BiFePbSr (I4/mmm, #139); PBE; magnetic moment per atom 0.0 μB per atom